First-principles data

HSE06 on r2SCAN geometries run on interstitial Mo in amorphous CaMgSi2O6, averaged over the lowest-energy site in each cell (remark: not checked against measurements; a learned potential made the glass) finished: (+3/+4) transition level above the valence band = 1.65 eV, (+1/+3) transition level above the valence band = 3.79 eV, (0/+1) donor level above the valence band = 4.44 eV
rev-vdW-DF2 run on bare Mo(110), band of the antisymmetric Mo-C stretch of C bonded to three Mo, O and W (the 3rd highest in wavenumber of 3 such; one mode per cell) at the reacting site after the step W(CO)6 → W(CO)5* + CO*, 1.1 nm² cell (remark: such values missed their lab check in r2SCAN+rVV10; the product may have lower forms) finished: harmonic frequency = 324 cm^-1
optB88-vdW on rev-vdW-DF2 geometries run on pristine GaN(10-10), ordered monolayer of the thiol C6H5F9S (R-SH → RS* + H*, R = 1H,1H,2H,2H-perfluorohexyl, H* on a surface anion), areal density 3.04 nm⁻², 1-molecule supercell (remark: this kind of calculation missed its lab check; such changes were mostly too negative) finished: ΔWF upon coating (vacuum-level offset, band bending not included) = 0.88 eV
rev-vdW-DF2 run on HCO adsorbed on a (111) rhodium surface already carrying 1.3 acetylacetonate groups per square nanometer, 1.57 nm² cell, acac: acetylacetonate (remark: this method missed its lab check on clean surfaces) finished: formation energy E_f with respect to gaseous CH4, H2O and H2 = 1.18 eV
HSE run on N_O with added H near the a-Al2O3/a-InGaZn4O7 interface, at a depth of 2.2 Å in amorphous InGaZn4O7 from interface 1 (remark: one site in one model; the passivant doesn't stay bonded at the defect; this method missed its lab check) finished: Fermi-contact term A_iso for N-14, atom of highest spin density, q = +3 = 35.5 MHz
HSE06 ΔSCF on r2SCAN+rVV10 geometries run on (101) surface of α-cristobalite SiO2 with a single-silanol density of 4.9 nm⁻², C atom (bonded to 3 H and C; one of 3 alike) of intact adsorbed Y(EtCp)3, coverage = 0.61/nm2 (remark: not checked against measurements) finished: core-level C 1s binding-energy shift (relative to C bonded to 3 H and C in gaseous Y(EtCp)3, a mean over 3 such atoms) = -0.41 eV
r2SCAN on HSE06 geometries run on bixbyite indium oxide, Mg–Hf defect pair (Mg_In–Hf_In), charge +1, spin 1/2, on the In site with 6 O at a mean 2.18 Å and the In site with 6 O at a mean 2.19 Å, about C1 symmetry, nucleus: Mg with 6 O at 2.12 to 2.20 Å, part of the defect, 2.18 Å from the atom with the most spin finished: ²⁵Mg quadrupolar coupling constant C_Q = 5.69 MHz, atomic spin population (Voronoi partitioning) = -0.005 electrons
DD-PBE0 on HSE06 geometries run on 3C-silicon carbide, substitutional Mg on the Si site, 3C polytype, charge -1, spin 1/2, about C3v symmetry, nucleus: Si with 4 C at 1.88 to 1.89 Å, 3.38 Å from the atom with the most spin, mean of 3 alike (remark: the isotropic part lacks core polarization) finished: ²⁹Si isotropic hyperfine coupling constant = 3.20 MHz, anisotropic ²⁹Si hyperfine constant b (A∥ = a + 2b) = -0.31 MHz
HSE run on an O vacancy near the interface of orthorhombic HfO2(100) on amorphous SiO2, 3.0 Å into the orthorhombic HfO2 from interface 1, at a site bonded to 4 Hf (remark: one site in one model; a metastable level; this method missed its lab check) finished: thermodynamic transition level (0/-1) with respect to the valence band maximum of orthorhombic HfO2 = 5.46 eV, depth of the (0/-1) trap level below the conduction band edge of orthorhombic HfO2 = 0.58 eV, defect level (0/-1) above E_V of a-SiO2 = 6.03 eV, E_CBM(a-SiO2) − ε(0/-1) = 1.44 eV, thermodynamic transition level (-1/-2) with respect to the valence band maximum of orthorhombic HfO2 = 5.29 eV, depth of the (-1/-2) trap level below the conduction band edge of orthorhombic HfO2 = 0.74 eV
optB86b-vdW on r2SCAN geometries run on ruthenium monosilicide (Pm-3m), vacancy-mediated migration of Ge, Ru-substitutional, in a pair with V_Ru, rich limits at Δμ_i = 0 or zero vacancy formation energy, whichever is reached first, without other compounds (remark: the same calculation in r2SCAN missed its lab check; may not be converged with the cell's size; an upper bound; diffusion in real samples may be far faster) finished: Ru-rich activation energy for diffusion via equilibrium vacancies = 3.90 eV, Si-rich activation energy for diffusion via equilibrium vacancies = 3.30 eV
PBEsol on HSE06 geometries run on disilicon dinitride oxide (Cmc21), substitutional Ni on the Si site, charge -1, spin 3/2, about C1 symmetry, nucleus: O with 2 Si at 1.62 to 1.63 Å, 4.33 Å from the atom with the most spin finished: a_iso(¹⁷O) = -0.80 MHz, ¹⁷O anisotropic HFCC A_aniso (A∥ = A_iso + 2A_aniso) = -0.58 MHz, quadrupolar coupling constant χ of oxygen-17 = -4.85 MHz, atomic spin population (Voronoi partitioning) = 0.011 electrons
r2SCAN ΔSCF on r2SCAN+rVV10 geometries run on clean β-Si3N4(0001) slab, Ru atom (bonded to 7 C, and to N and Si of the surface) of intact adsorbed RuCp2, coverage = 0.67/nm2 (remark: its lab check passed, but had no case like this; the surface is metastable, as it has a lower form; partly dissociated, with a bond stretched by over 18%; its calibration, in a metal, may not carry over; less sure, as electrons probably drifted into a level that the hole pulls down; less sure for a transition metal in a compound) finished: Ru 3d5/2 binding energy (referenced to the vacuum level of the adsorbate-free surface, calibrated to one measured line) = 286.61 eV
optB88-vdW//rev-vdW-DF2 run on the reaction SiHI2* → SiHI* + I* on Si/Ti-terminated C54-TiSi2(131) (axes a < b < c) (remark: the same calculation in rev-vdW-DF2 missed its lab check) finished: activation barrier relative to the adsorbed reactant = 0.03 eV
PBEsol on r2SCAN geometries run on zirconium diboride (P6/mmm), vacancy-mediated migration of Be, on the Zr sublattice, in a pair with one Zr vacancy (remark: not checked against measurements; an upper bound; activation energies built on it missed their lab check) finished: migration barrier within the (001) plane = 4.47 eV, highest saddle-point energy for solute jumps, relative to the most stable solute–vacancy pair = 0.44 eV
harmonic transition-state theory on RPBE//rev-vdW-DF2 run on the reaction SiCl3N(CH3)2* → SiCl2N(CH3)2* + Cl* on Si-terminated HfSi(210) (axes b < c < a) finished: common logarithm of the rate constant of the back reaction in s⁻¹ per site, at 300 °C and unit coverages = -6.1, log10 of the probability of reaction per surface impingement from the gas at 300 °C = -12.7
HSE06 on r2SCAN geometries run on indium arsenide (F-43m), compressive loading in the [110] direction, uniaxial stress state (remark: past the first instability in r2SCAN; on a coarse k-mesh that may miss the band edges) finished: E_g at σ_max(r2SCAN) = 0.00 eV